DFT results

Calculations on AlCu2GaSe2Te2 in No. 5 with GW (G0W0@HSE06) yield a calculated band gap of 1.66 eV.
Calculations on Pd2LiCd5 in Cmmm with vdW-DF3-opt1 yield an electronic density of states near the Fermi level (within about 0.2 eV) of 0.332 states/eV per atom.
With PET-MAD-S 1.6 (machine-learned potential), we obtain for BiK2LaTe4 in No. 10 (remark: without LO-TO splitting) a highest optical phonon frequency at Γ of 137 cm-1.
With r²SCAN+D3(BJ), we obtain for RbKAlF5 in Pmmm a calculated Eg (direct) of 7.398 eV.
With PET-MAD-S 1.6 (machine-learned potential), we obtain for C2MoY in No. 194 a formation energy of -0.32 eV atom⁻¹.
With PBEsol, we obtain for Ag4GeS6Ti in No. 1 (remark: doubtful) an electron effective mass m* of 1.31 m_0.
With rVV10, we obtain for AlS6ScZn3 in No. 160 a c33 of 103.2 GPa, a c44 of 21.80 GPa, a ν_VRH of 0.357, an aggregate compressional wave velocity VP of 5.300 km/s, an isotropic aggregate VS of 2.502 km/s and a θD from elastic constants of 304.8 K.
Calculations on Fe3PtPd2 in Cmmm with MACE-MPA-0 (machine-learned potential) yield a softest optical mode frequency at q = 0 (negative if unstable) of 96.50 cm-1.
With vdW-DF-cx, we obtain for BIn3N2P2 in No. 156 an electronic density of states near the Fermi level (within about 0.2 eV) of 0.103 states/eV per atom.
With LDA, we obtain for Ga2MgP4Si in No. 121 (remark: doubtful: it includes the strain energy of another functional's geometry) a formation energy of -0.39 eV atom⁻¹.
With HISS, we obtain for Al5Mo3Ni3Ti in No. 35 (remark: doubtful: the cell and its end members may not have kept one structure) an E_mix (ref. Ti2MoNi and Al2MoNi, both P4/mmm) of 2.145 meV per atom.
Calculations on AgZn4 in No. 12 with optPBE-vdW yield a volume of 16.0 Å3/atom.
With PBEsol, we obtain for AlIn4PSb4 in No. 160 an electronic density of states near the Fermi level (within about 0.2 eV) of 0.048 states/eV per atom.
With PBEsol, we obtain for Cl2HTl in No. 166 a c13 of 14.90 GPa, a c33 of 24.14 GPa, a c44 of 0.80 GPa, a ν_VRH of 0.460, an aggregate compressional wave velocity VP of 2.156 km/s and an isotropic aggregate VS of 0.590 km/s.
Calculations on NNaO3 in No. 59 with DSH yield a calculated band gap of 8.29 eV.
Calculations on Br3FH2I3Sc3 in No. 8 with rVV10 yield a G_VRH of 15.68 GPa, a Hill Young's modulus EH of 40.69 GPa, a maximum phonon frequency at Γ (simulation cell) of 927.2 cm-1, an E_mix (ref. ScHBrI and ScFBrI, both R3m) of -1.269 meV per atom and a ν_VRH of 0.297.
With HSE06+D3, we obtain for As2SeTe2 in No. 166 a calculated Eg (direct) of 0.858 eV.
Calculations on Pt2Se7TeZr2 in No. 156 with rVV10 yield a volume of 24.7 Å3/atom.
Calculations on Mo2TaZr in No. 225 (on the lattice of ZrTaNb2) with r²SCAN yield a mean NN distance of 2.913 Å and a mean Mo-site bond distance (CN = 8) of 2.913 Å.
With HSEsol+SOC, we obtain for InSbSn in No. 186 (+1.2% uniaxial strain along [0001]) a volume of 28.6 Å3/atom.
With DD-r²SCANH, we obtain for Mg3ZnO4 in Pmmm a calculated band gap of 6.36 eV.
Calculations on PoGa2S4 in I4/m with r²SCAN+D3(BJ) (remark: without LO-TO splitting) yield a highest optical phonon frequency at Γ of 407 cm-1.
Calculations on Zr2Cu4ZnAl in P-3m1 with PBEsol yield a c33 of 251.1 GPa, a c44 of 53.30 GPa, a ν_VRH of 0.304, an aggregate compressional wave velocity VP of 5.506 km/s, an isotropic aggregate VS of 2.922 km/s and a θD from elastic constants of 395.1 K.
With r²SCAN, we obtain for BaSrO4 in Cmmm (remark: without LO-TO splitting) a highest optical phonon frequency at Γ of 928 cm-1.
With WC, we obtain for Ge2MoSiTi3W2 in No. 38 an electronic density of states near the Fermi level (within about 0.4 eV) of 0.762 states/eV per atom.
Calculations on MgPb2SSe2 in No. 44 with M11 yield a calculated band gap of 5.26 eV.
With SevenNet-0 (machine-learned potential), we obtain for Eu4SeTe3 in No. 166 a G_VRH of 19.29 GPa, a Hill Young's modulus EH of 48.54 GPa, a c11 of 57.24 GPa, a c12 of 18.92 GPa, a c13 of 23.92 GPa and a c33 of 52.78 GPa.
Calculations on F3Li2Rb in No. 139 with LDA yield an electron effective mass m* of 0.56 m_0.
Calculations on Al2CaSi2 in No. 194 with PET-OMAD-S (machine-learned potential) yield an incompressibility of 60 GPa.
Calculations on Co2NbSi2Ta in No. 115 with PBEsol+DMFT yield a calculated band gap of 0.94 eV.
With r²SCAN, we obtain for SrMgZn2F8 in Cmmm (remark: doubtful) a mh* (harmonic average over directions) of 4.814 m_0.
With RPA@r²SCAN, we obtain for Li7P in No. 225 a formation energy of -0.13 eV atom⁻¹.